Calculated properties

Within DFT-PBEsol, N diffusion along the coincidence interface of Ru(0001) with Ti(0001) (commensurate 16:13 supercell, rotated 13.9°, with Ti strained 2.2%/2.2%) (remark: the same calculation in r2SCAN missed its lab check; an idealized interface; the defect probably lies lower away from the interface) is found to have a segregation energy from its most stable site in bulk Ru (negative if bound) of -3.71 eV. Within DFT-PBEsol, Al substituting for Co at the B20 CoSi(001)/Ti-terminated TiN(111) coincidence interface (area per solute 1.15 nm², supercell with 6:15 surface cells, rotation angle 0°, in-plane strains in TiN of 1.5% and -2.4%) (remark: the same calculation in r2SCAN missed its lab check; an idealized interface, with no sites tried inside the TiN; the interface was relaxed in a higher electronic state; the conductor would break within itself first) is found to have a Rice-Wang change in the work of separation per solute atom (negative if embrittling) (solute on the CoSi fracture surface) of -0.19 eV. An O atom (neighbours Ga at 1.92 Å (which has 3 O), Zn at 1.92 Å (4 O), Zn at 2.11 Å (4 O), Zn at 2.16 Å (5 O); 2.72 Å from the defect) at an O vacancy holding one H (charge -1; as H on metal; the missing O was bonded to 1 Ga and 2 Zn; nearest metals Ga at 1.5 Å, Zn at 1.5 Å, Zn at 1.9 Å, Zn at 3.1 Å and Zn at 3.2 Å) in amorphous Ga-Zn-O with Ga:Zn = 1:5 was studied in DFT (r2SCAN) (remark: not checked against measurements; a learned potential made the glass; it may ionize in a larger cell; metals trap two of the electrons, and in HSE06 such forms are almost never as stable as charge +1; without the cell's charged background, about 0.2 eV higher per unit of positive charge; with the core hole its sign may differ), where its initial-state O 1s binding-energy shift (relative to its element's mean in the defect-free film) equals -0.18 eV and its initial-state O 1s binding-energy shift (relative to the same atom without the defect) equals -0.40 eV. Within RPBE ΔSCF on r²SCAN+rVV10 geometries, a C atom (bonded to 2 H, O and C; one of 3 alike) of intact adsorbed (3-aminopropyl)triethoxysilane on Ru(0001) (clean surface) (adsorption density 0.63 nm⁻²) (remark: not checked against measurements) is found to have a core-level C 1s binding-energy shift (relative to C bonded to 2 H, O and C in gaseous APTES, after adding the adsorbate-free surface's work function) of -0.37 eV. The reaction O-H* + O-Ta(NMe2)4* → (O)2Ta(NMe2)3* + HNMe2 (later ligand exchange; following O-H* + Ta(NMe2)5 → O-Ta(NMe2)4* + HNMe2; the grafted Ta is bonded to one O of the surface) on α-Al2O3(0001) hydroxylated to 15.3 bridging OH/nm² (in-plane supercell area of 1.37 nm²) was studied in HSE06-D3(BJ)//r²SCAN+rVV10, where its lowest unoccupied level of the slab (after the step, with any gaseous product gone, relative to vacuum) equals -0.88 eV. Hg on C's site in C in Fd-3m (charge 0, spin 1, about C2v symmetry, nucleus: C with 4 C at 1.50 to 1.57 Å, 1.5 Å from the atom with the most spin, mean of 2 alike) was studied in r²SCAN on HSE06 geometries, where its net spin on the atom (in its Voronoi cell) equals 0.005 electrons. indium interstitial in amorphous Zn2SiO4 (for q = +3, averaged over cells with only the lowest-energy site of each counted) was studied in DFT (r2SCAN) (remark: this method missed its lab check; a learned potential made the glass), where its distance from In to its nearest atom equals 2.05 Å. Within DFT (r2SCAN), ZnO (P63mc) with Ti on 6.25% of the Zn sites (2.6×10²¹ cm⁻³) (periodic array of neutral dopants, at the undoped r2SCAN lattice, a competing form, site symmetry 3m) (remark: not checked against measurements) is found to have an energy relative to the preferred form with site symmetry m of 0.12 eV, a mean nearest-neighbor distance of Ti of 1.946 Å, a shortest nearest-neighbor distance of Ti of 1.944 Å, a longest nearest-neighbor distance of Ti of 1.950 Å, a displacement of Ti from the lattice site of 0.06 Å and a magnetic moment per dopant of 1.06 μB. Within r²SCAN+rVV10, the etch step (*Si)(*SiF)2SiF + Cl(g) → (*Si)(*SiF)SiClF + *SiF• (Cl• breaking the Si-Si chain bond) on Si(110) with a monolayer of F (one on each outermost Si atom) (simulation cell of 1.25 nm²) (remark: this method missed its lab check on barriers; a barrierless path may exist; a lower path may exist; any barrier to the etchant's arrival is left out; other bonds change too; semilocal DFT tends to lower or remove radicals' barriers; the saddle covers only a later part of the step; the saddle covers only part of the step; the saddle may be that of another motion) is found to have a reverse barrier of 1.12 eV. Within G0W0@ωB97X-D3(BJ)//ωB97X-D3(BJ), gaseous CoF(OH) (name: fluoro(hydroxo)cobalt) (remark: not checked against measurements) is found to have a binding energy of occupied level 7 (counted from the highest, with levels of like energy grouped) of 12.5 eV, a binding energy of occupied level 8 (counted from the highest, with levels of like energy grouped) of 13.4 eV, a binding energy of occupied level 9 (counted from the highest, with levels of like energy grouped) of 13.6 eV, a binding energy of occupied level 10 (counted from the highest, with levels of like energy grouped) of 13.9 eV, a binding energy of occupied level 11 (counted from the highest, with levels of like energy grouped) of 13.9 eV and a binding energy of occupied level 12 (counted from the highest, with levels of like energy grouped) of 14.8 eV. Cleavage through a sheet of Sn on Al sites in the (10-10) plane of AlN in P63mc (wurtzite structure, 1.62 Sn per nm² or 1 per 4 primitive cells of the plane, neutral cell, cut between atomic planes 1.79 Å apart, with Al and N outermost on both sides) was studied in DFT (r2SCAN), where its largest atomic magnetic moment (rigidly separated, far apart) equals 0.23 μB. Within LC-ωPBE-D3(BJ)/SMD//B3LYP-D4, neutral hydrolysis of the Sn–N bond of SnF3-NHSn(OH)3 (a model cluster for the oxidized tin nitride surface) in water (neat H₂O, hydrolytic route, 3 added explicit H₂O) (remark: this method missed its lab check; the change with temperature is unreliable; the metal has fewer neighbors than in many solids, so may react far more easily than its film; the metal may hold too few waters; ωB97M-V's barriers on metals are below measured ones; forms with a further bridge, which can be much lower, were left out) is found to have a log10 of the Eyring rate per bond in s⁻¹ (80 °C, in pure water) of -0.7 and a log10 of the Eyring rate per bond in s⁻¹ (160 °C, in pure water) of 1.9. β-Ga2O3 (C2/m) with Re on 8.33% of the Ga sites (3.2×10²¹ cm⁻³) (periodic array of neutral dopants, site beside 6 O, at the undoped r2SCAN lattice, no spin-orbit coupling) was studied in LAK on r²SCAN geometries (remark: not checked against measurements; dopant states pin the Fermi level, so the carrier count is an estimate), where its magnetic moment per dopant equals 2.11 μB, its magnetic moment on Re equals 1.78 μB and its magnetic moment on Re's neighbors equals 0.14 μB. an O vacancy near the interface of SiO2 on the polar faces of Al0.25Ga0.75N (2.6 Å into the amorphous SiO2 from interface 1, the metal face, (0001), of Al0.25Ga0.75N against SiO2, at a site bonded to 2 Si) was studied in HISS (remark: one site in one model; the same calculation in HSE06 missed its lab check), where its transition level above valence band of Al0.25Ga0.75N (+2/0) equals 1.76 eV. The band of the symmetric Hf-O stretch of O bonded to two Hf (one mode per cell) at the reacting site after the step O-H* + O-HfCl3* → (O)2HfCl2* + HCl (earlier: HfCl4 binds at O-H and loses Cl as HCl) on amorphous HfO2 surface with 6.7 OH groups per nm² (in-plane cell area of 1.2 nm²) was studied in r²SCAN+rVV10 (remark: such values missed their lab check in r2SCAN+rVV10; one small patch, and a learned potential made the glass; the product may have lower forms), where its harmonic wavenumber equals 610 cm-1 and its harmonic wavenumber with D in place of H equals 616 cm-1. Interstitial H next to interstitial H in rutile TiO2 in P42/mnm (charge 0, spin 1, about C1 symmetry, nucleus: Ti with 6 O at 1.99 to 2.04 Å, 7.49 Å from the atom with the most spin) was studied in PBEsol on HSE06 geometries (remark: hardly checked against measurements for such a metal; the orbital term is left out, and may be large), where its axial ⁴⁷Ti hyperfine coupling b (A∥ = a + 2b) equals 3.13 MHz.